OSG network (SiCOH) of composition Si30C10O55H30 with a third as many CH3 groups as silicon atoms, reaction Si-CH3 + HBr → Si-Br + CH4 of one molecule with one Si-CH3 bond, arithmetic mean across 3 typical bonds by PBE0-D3(BJ) on r2SCAN+rVV10 geometries (remark: barely checked against measurements; the glass is a bond-switching model; probably about 0.2 eV too low, to judge by coupled cluster on molecules) -> relative TS energy ΔETS (w.r.t. the gas-phase reactant and guest-free glass) 1.78 eV, transition-state energy above the molecule's lowest state beside the bond 1.87 eV
zinc-blende GeSi (F-43m), zirconium-on-germanium substitution, ordered configuration, neutral defect, Zr displaced from the lattice site on relaxation by r2SCAN + T-matrix (remark: not checked against measurements; the real, disordered material conducts heat much less well) -> lowest-lying phonon scattering resonance frequency, phase-shift derived, sharp or broad 2.4 THz
TiB2 (P6/mmm), Li solute, rich limits from the elemental reference phases or the onset of spontaneous vacancy formation, neglecting secondary compound phases by RPBE on r2SCAN geometries (remark: the same calculation in r2SCAN missed its lab check; may not be converged with the cell's size; this route is in doubt) -> Ti-rich equilibrium activation enthalpy of diffusion via V_Ti, with its most stable site as the zero of energy 10.06 eV, Q (V_Ti mechanism, equilibrium, B-rich, from the most stable site) 6.96 eV
bare anatase TiO2(101), surface Ti atom (bonded to 4 O, and to 2 F of the adsorbate; 0.8 Å below the adsorbate-free surface's top heavy atom) beside reacted NF3 (split into NO (with O from the slab, with no bond to the surface) and 3 × F (on Ti)), coverage 0.86 per nm² by PBEsol ΔSCF on r2SCAN+rVV10 geometries (remark: its lab check passed, but had no case like this; other products may be lower; less sure for a transition metal in a compound) -> XPS chemical shift of Ti 2p3/2 from the substrate component 0.43 eV
AlH(CH3)2* on Al-terminated θ-CuAl2(001) with 2.2 dmap/nm², 1.83 nm² cell, dmap: 1-dimethylamino-2-propoxide by rev-vdW-DF2 (remark: the layer rearranges into a higher form than its reference, and a lower one may exist) -> shortest Al_ads–Al_surf distance 3.17 angstrom, closest H(ads)–Al(surf) contact 1.75 angstrom, maximum Al–C bond distance in the adsorbate 1.99 angstrom, intramolecular Al–H bond length of the adsorbed species 1.70 angstrom
Sr/Nb co-substituted Pca2₁ ZrO2 (Sr on 3.12% of cation sites, Nb on 6.25% of cation sites), zero stress, single Zr29Nb2SrO64 SQS, single domain, axis 1 ∥ long axis, axis 3 ∥ P (fluorite reference) by r2SCAN+rVV10 (remark: not checked against measurements) -> e33 piezoelectric coefficient -1.71 C/m2, e31 piezoelectric coefficient -1.95 C/m2, e32 piezoelectric coefficient -1.97 C/m2, e15 piezoelectric coefficient -0.25 C/m2, e24 piezoelectric coefficient 0.82 C/m2
GaAs, sodium-on-gallium substitution, charge -1, spin 1/2, about C3v symmetry, nucleus: Na with 4 As at 2.65 to 2.68 Å, part of the defect, 2.68 Å from the atom with the most spin by HSE06 (remark: the isotropic part lacks core polarization) -> ²³Na HFC principal value Ai (smallest in magnitude) 6.85 MHz, principal ²³Na hyperfine coupling constant (intermediate in magnitude) 6.85 MHz, A(²³Na) principal component of largest magnitude 34.0 MHz
amorphous In-Ga-Zn oxide (In:Ga:Zn = 2:3:1), O atom (bonded to 2 In and 1 Ga; 2.51 Å from the defect) at interstitial H (charge +1; as a hydroxyl; nearest metals Ga at 2.4 Å, Ga at 2.7 Å, Ga at 2.7 Å, Ga at 3.4 Å and In at 3.5 Å) by r²SCAN (remark: such values missed their lab check; a learned potential made the glass) -> ¹⁷O C_Q 6.42 MHz, asymmetry ηQ of the quadrupole coupling tensor 0.33
bare rutile GeO2(110), ordered monolayer of the thiol C6H6S (R-SH → RS* + H*, R = phenyl, H* on a surface anion), 2.8 molecules per nm², 1 per cell by optB88-vdW on rev-vdW-DF2 geometries (remark: not checked against measurements; sensitive to the slab's thickness) -> average reaction energy per adsorbate (uncoated surface and gas as reference, negative = favourable) -1.91 eV
AlN, platinum-on-aluminum substitution, charge +1, spin 1, about C3v symmetry, nucleus: Al with 4 N at 1.88 to 1.90 Å, 5.39 Å from the atom with the most spin, mean of 3 alike by PBEsol on HSE06 geometries (remark: the isotropic part lacks core polarization) -> isotropic component of the aluminum-27 hyperfine interaction -0.46 MHz, b(²⁷Al) = (A∥ − A_iso)/2 0.17 MHz
monoclinic Ga2O3, vacancy on the oxygen sublattice next to a calcium-on-gallium substitution, charge +3, spin 1, on the Ga site with 4 O at a mean 1.84 Å and the O site with 3 Ga at a mean 1.91 Å, about C1 symmetry, nucleus: Ga with 4 O at 1.83 to 1.85 Å, 3.32 Å from the atom with the most spin by HSE06 (remark: the isotropic part lacks core polarization) -> ⁶⁹Ga isotropic hyperfine coupling -15.0 MHz, anisotropic part (A∥ − a_iso)/2 of the ⁶⁹Ga hyperfine interaction 0.38 MHz
bare GaN(10-10), band of the antisymmetric N-C stretch of CH3 bonded to N (one mode per cell) at the reacting site after the step SiMe3(NMe2) → SiMe3* + NMe2*, in-plane cell area of 1.0 nm² by PBEsol (remark: not checked against measurements; the product may have lower forms; rough, from few k-points) -> in-plane IR intensity per cell (x + y) 110 km/mol